DFT results

triclinic In5Al2As7 (P1, no. 1), neutral point defect V_{Al} (site 2 of 2), 28-atom cell, from the pure elements by BLYP (remark: doubtful: it includes the strain energy of another functional's geometry) → formation energy 3.32 eV
monoclinic ordered Ga0.625Al0.375As0.5Sb0.5 (Cm, no. 8), neutral point defect As_{Sb} (site 3 of 4), 32-atom cell, from the pure elements by MACE-MPA-0+D3(BJ) (machine-learned potential) → formation energy -0.57 eV
CdHgSe2 (I-42d), neutral Hg vacancy, 32-atom cell, from the pure elements by MS1 (remark: doubtful: it includes the strain energy of another functional's geometry) → formation energy 2.34 eV
tetragonal Mg2Rh2Zn (P4/mbm, no. 127), neutral point defect Mg_{Zn}, 40-atom cell, from the pure elements by hybrid DFT (HSE06) (remark: doubtful: it includes the strain energy of another functional's geometry) → formation energy 0.25 eV
cubic Y12Ni6Sn (Im-3, no. 204), neutral point defect Sn_{Ni}, 38-atom cell, from the pure elements by vdW-DF2 (remark: doubtful: it includes the strain energy of another functional's geometry) → formation energy 1.25 eV
V2MnBr6 (C2/m), neutral Br vacancy (next to 1 Mn and 2 V), 27-atom cell, from the pure elements by hybrid DFT (HSE06) (remark: not the ground state; doubtful: it includes the strain energy of another functional's geometry) → formation energy 3.79 eV
Ge7Si4C3 (R3m), neutral Si vacancy (site 2 of 4), 42-atom cell, from the pure elements by DFT (PBEsol) → formation energy -0.13 eV
tetragonal YScAs2O8 (I-4m2, no. 119), neutral point defect V_{O} (site 2 of 2), 48-atom cell, from the pure elements by DFT (r2SCAN) → formation energy 2.68 eV
NpAsSe (P4/nmm), neutral Np vacancy, 24-atom cell, from the pure elements by DFT-LDA (remark: doubtful: it includes the strain energy of another functional's geometry) → formation energy 2.39 eV
monoclinic HZn2BO4 (P2_1, no. 4), neutral point defect V_{Zn} (site 2 of 2), 32-atom cell, from the pure elements by DFT-LDA (remark: doubtful: it includes the strain energy of another functional's geometry) → formation energy 6.55 eV
V12MnAl3 (Pmmm), neutral V vacancy (site 2 of 5), 32-atom cell, from the pure elements by DFT (r2SCAN) → formation energy 2.37 eV
rhombohedral YTlSeTe (R3m, no. 160), neutral point defect V_{Tl}, 28-atom cell, from the pure elements by hybrid DFT (HSE06) (remark: doubtful: it includes the strain energy of another functional's geometry) → formation energy 1.35 eV
trigonal ZnTe (P-3m1, no. 164), neutral point defect Zn_{i}, 36-atom cell, Zn-rich by PBEsol+D3(BJ) (remark: doubtful: it includes the strain energy of another functional's geometry) → formation energy 1.62 eV
PdCo2Ta4Se12, neutral Se vacancy (site 6 of 6) in a sheet, 38-atom cell, from the pure elements by TM (remark: doubtful: it includes the strain energy of another functional's geometry) → formation energy 2.53 eV
Ta5Mo3 (P4/mmm), neutral Mo-on-Ta antisite (site 3 of 3), 32-atom cell, Mo-rich by DFT (PBEsol) → formation energy -0.33 eV
rhombohedral K3TaSeTe3 (R3m, no. 160), neutral point defect Te_{Ta}, 32-atom cell, from the pure elements by MACE-MPA-0 (machine-learned potential) → formation energy 2.02 eV